Ga4SiC4 [P63mc] (on the lattice of Al4SiC4) was studied in SevenNet-l3i5 (machine-learned potential), where its VRH shear modulus G equals 85.26 GPa, its polycrystalline Young's modulus (Hill) equals 222.5 GPa, its c11 equals 327.9 GPa, its c12 equals 151.8 GPa, its c13 equals 111.7 GPa and its c33 equals 311.1 GPa.
Ca4NiCo3 intermetallic [Pmm2] was studied in PET-OMat-S (machine-learned potential), where its VRH shear modulus G equals 22.49 GPa, its polycrystalline Young's modulus (Hill) equals 57.35 GPa, its Poisson's ratio (Voigt–Reuss–Hill average) equals 0.275, its isotropic aggregate VP equals 4.429 km/s, its polycrystalline transverse sound velocity equals 2.468 km/s and its θD from the mean sound velocity equals 290.9 K.
tantalum palladium sulfide (Ta2PdS6) [C2/m] (+3% biaxial strain in the (100) plane) was studied in HSEsol, where its calculated minimum direct energy gap equals 1.062 eV.
Within GGA-PBEsol, Nb5MnPt4 [P4/mmm] (on the lattice of Nb5MnRh4) is found to have a N(E) within ~0.2 eV of EF of 0.864 states/eV per atom.